Simulation summary

crystal  symmetry  case  method  result
Ag1 Cu4 Sn1  F-43m, cubic  -  PBEsol  density of states within about 0.2 eV of the Fermi level 0.387 states/eV per atom
Cu5Ge  R32  +2.4% biaxial strain in the (0001) plane, other dimensions held  WC  density of states within about 0.2 eV of the Fermi level 0.301 states/eV per atom
Au1 Co4 Ni1  P4/mmm, tetragonal  -  HSE06  density of states within about 0.2 eV of the Fermi level 0.352 states/eV per atom; spin polarisation near the Fermi level -41.66 %; largest spin moment on one atom 2.086 μB
α-ThSi2-type lanthanum disilicide  I41/amd, tetragonal  -  PBEsol  density of states within about 0.2 eV of the Fermi level 0.515 states/eV per atom
Ru1 V3  Immm, orthorhombic  -  LDA  density of states within about 0.2 eV of the Fermi level 0.668 states/eV per atom; mean Fermi velocity 4.349 10⁵ m/s
B1 Cu1 Nb1  P-62m, hexagonal  -  r²SCAN  density of states within about 0.2 eV of the Fermi level 0.454 states/eV per atom
C4 Ge1 Sn5  I-4m2, tetragonal  -  HSE06  density of states within about 0.2 eV of the Fermi level 0.061 states/eV per atom
In1 La1 Sr1 Zn1  F-43m, cubic  -  AM05  density of states within about 0.2 eV of the Fermi level 0.733 states/eV per atom; mean Fermi velocity 3.077 10⁵ m/s
V3Cu2  I4/mmm  -  HISS  density of states within about 0.2 eV of the Fermi level 0.482 states/eV per atom
Ge4 Pb1 Sn1  P3m1, trigonal  -  TPSS  density of states within about 0.2 eV of the Fermi level 0.121 states/eV per atom
Cr5 W3  P4/mmm, tetragonal  -  AM05  density of states within about 0.2 eV of the Fermi level 0.604 states/eV per atom
LaRu2Ga2  I4/mmm  -  r2SCAN+SOC  density of states within about 0.2 eV of the Fermi level 0.708 states/eV per atom
Rh3 V1  Pm-3m, cubic  [111] axis strained uniaxially by -0.75%  rev-vdW-DF2  density of states within about 0.2 eV of the Fermi level 0.607 states/eV per atom; mean Fermi velocity 4.829 10⁵ m/s; energy relative to the unstrained cell 1.195 meV/atom; uniaxial stress, positive in tension -3.753 GPa
Ga1 Ir4 Mg1 Zn2  P4/mmm, tetragonal  -  optPBE-vdW  density of states within about 0.2 eV of the Fermi level 0.574 states/eV per atom
Al1 Ni2  Fd-3m, cubic  -  TPSS  density of states within about 0.2 eV of the Fermi level 1.086 states/eV per atom
Nb1 Rh4 Sc1  F-43m, cubic  -  PBEsol  density of states within about 0.2 eV of the Fermi level 1.241 states/eV per atom; shear modulus (Hill average) 98.86 GPa; Young's modulus (Hill average) 258.7 GPa; elastic constant C11 321.1 GPa; elastic constant C12 177.4 GPa; elastic constant C44 122.4 GPa
Co1 Cu1 Sn4  P4/mmm, tetragonal  -  r²SCAN  density of states within about 0.2 eV of the Fermi level 0.395 states/eV per atom
CoIr5  P4/mmm  -  PBEsol  density of states within about 0.2 eV of the Fermi level 1.021 states/eV per atom; spin polarisation near the Fermi level -9.12 %; shear modulus (Hill average) 222.8 GPa; Young's modulus (Hill average) 552.2 GPa; elastic constant C11 686.7 GPa; elastic constant C12 154.8 GPa
Cu2In3  P-3m1  on the lattice of Pd2In3  r2SCAN+SOC  density of states within about 0.2 eV of the Fermi level 0.386 states/eV per atom
Ti4CN  I-4m2  -  r²SCAN  density of states within about 0.2 eV of the Fermi level 0.478 states/eV per atom; Drude plasma energy (mean over directions) 3.486 eV; Drude plasma energy (in the basal plane) 3.444 eV; Drude plasma energy (along c) 3.570 eV; resistivity times mean free path, ρλ (mean over directions) 15.05 10⁻¹⁶ Ω m²; resistivity times mean free path, ρλ (in the basal plane) 14.63 10⁻¹⁶ Ω m²
Nb1 Si1 Y1  P4/nmm, tetragonal  -  LAK  density of states within about 0.2 eV of the Fermi level 0.972 states/eV per atom
Ag1 Cu2 Ga1  P4/mmm, tetragonal  -  PBEsol  density of states within about 0.2 eV of the Fermi level 0.292 states/eV per atom; mean Fermi velocity 10.68 10⁵ m/s; shear modulus (Hill average) 36.00 GPa; Young's modulus (Hill average) 99.20 GPa; elastic constant C11 173.5 GPa; elastic constant C12 99.47 GPa
MgVGe  P4/nmm  at 2 GPa  HSEsol  density of states within about 0.2 eV of the Fermi level 0.421 states/eV per atom
Mg2 Rh3 W1  P4/mmm, tetragonal  -  SOGGA  density of states within about 0.2 eV of the Fermi level 0.618 states/eV per atom